monoclinic HfO<sub>2</sub> with a fluorinated (001) face carrying bridging fluorine at an areal density of 7.6 nm⁻², F atom (bonded to Mo; F-Mo 1.83 Å) of intact adsorbed MoF6, adsorbed at an areal density of 0.95/nm²
functional: PBEsol ΔSCF on r2SCAN+rVV10 geometries
remark: not checked against measurements; one of several forms of this termination; the surface is metastable, as it has a lower form; partly dissociated, with a bond stretched by over 18%; at best metastable, as a reacted form is lower; less sure, as electrons probably drifted into a level that the hole pulls down
F 1s XPS chemical shift referenced to the F atom bonded to Mo in the free MoF<sub>6</sub> molecule: -2.09 eV

amorphous In-Ga-Zn-O (In:Ga:Zn = 1:1:4), O atom (bonded to 1 In, 1 Ga and 2 Zn; to 1 In, 1 Ga and 1 Zn without the defect; 3.79 Å from the defect) at interstitial H (charge -1; as a hydroxyl; nearest metals Zn at 2.3 Å, Zn at 2.7 Å, Zn at 2.7 Å, Ga at 2.8 Å and In at 2.8 Å)
functional: LAK on r2SCAN geometries
remark: such values missed their lab check; a learned potential made the glass; metals trap two of the electrons, and in HSE06 such forms are almost never as stable as charge +1; includes a lasting rearrangement of the glass
C_Q(¹⁷O): -2.39 MHz

Sr/Ta co-substituted Pca2₁ ZrO<sub>2</sub> (Sr on 6.25% of cation sites, Ta on 12.5% of cation sites), σ = 0, Zr<sub>26</sub>Ta<sub>4</sub>Sr<sub>2</sub>O<sub>64</sub> SQS (one configuration), monodomain, direction 1 = longest axis, direction 3 = +P defined from the fluorite structure
functional: r2SCAN+rVV10
remark: not checked against measurements
piezoelectric strain constant d<sub>33</sub>: -1.1 pm/V
piezoelectric strain constant d<sub>31</sub>: -4.8 pm/V
piezoelectric strain constant d<sub>32</sub>: -4.0 pm/V
piezoelectric strain constant d<sub>15</sub>: -2.3 pm/V
piezoelectric strain constant d<sub>24</sub>: 12.5 pm/V
substrate-clamped piezoelectric response d33,f along c: -3.75 pm/V

amorphous In-Ga-Zn-O (In:Ga:Zn = 1:2:1), Ga atom (with a share of the trapped electrons; neighbours O at 1.85, 1.95 and 1.95 Å; nearest metal Ga at 2.46 Å; 6.24 Å from the defect) at interstitial H (charge -1; as a hydroxyl; nearest metals In at 2.7 Å, In at 2.9 Å, Ga at 3.1 Å, Ga at 3.2 Å and In at 3.2 Å)
functional: r2SCAN ΔSCF
remark: not checked against measurements; a learned potential made the glass; metals trap two of the electrons, and in HSE06 such forms are almost never as stable as charge +1; includes a lasting rearrangement of the glass; without the cell's charged background, about 0.2 eV higher per unit of positive charge
Ga 2p XPS binding energy shift vs. the mean over Ga atoms in the defect-free film: -0.48 eV

Al2O3 on cation-terminated In0.5Ga0.5As(001), Al atom (bonded to 5 O at 1.83 to 1.95 Å and 1 F at 2.10 Å; bonded to the added F; 2.3 Å into the amorphous Al2O3 from the interface) at a Ga dangling bond (backed by two As and one O) with added F (charge 0; at the interface) in a stack
functional: HSE06 ΔSCF
remark: atoms' shifts narrowly missed their lab check; one small model of the interface; the alloy is an ordered stand-in; the frozen core made Al's shifts 12% off in test molecules
XPS binding-energy shift of Al 2p from the same atom's defect-free value: 0.03 eV

pre-reactive complex for gas-phase ligand exchange between MoBr<sub>4</sub> and SiH<sub>2</sub>Cl<sub>2</sub> to form MoHBr<sub>3</sub> and SiHBrCl<sub>2</sub>, triplet state
functional: ωB97M-V//ωB97X-D3(BJ)
remark: not checked against measurements
H − H(separated reactants) at 298 K: -11.2 kJ mol⁻¹

gaseous Co(OH), name: hydroxocobalt
functional: binary-encounter-Bethe (BEB) theory on G0W0 levels//ωB97X-D3(BJ)
remark: not checked against measurements; spin-contaminated
total ionisation cross section σ<sub>ion</sub> for 50 eV electrons: 5.86 Å²
total ionisation cross section σ<sub>ion</sub> for 70 eV electrons: 6.43 Å²
total ionisation cross section σ<sub>ion</sub> for 100 eV electrons: 6.65 Å²
total ionisation cross section σ<sub>ion</sub> for 200 eV electrons: 6.02 Å²
total ionisation cross section σ<sub>ion</sub> for 500 eV electrons: 4.06 Å²
total ionisation cross section σ<sub>ion</sub> for 1000 eV electrons: 2.62 Å²

amorphous In-Zn oxide (In:Zn = 5:1), Zn atom (neighbours O at 1.91, 1.97, 1.97 and 2.01 Å; nearest metal In at 3.01 Å), defect-free, quenched sample 5
functional: HSE06 ΔSCF on r2SCAN geometries
remark: not checked against measurements; a learned potential made the glass
Zn 2p XPS binding energy shift vs. the mean over Zn atoms in the defect-free film: -0.17 eV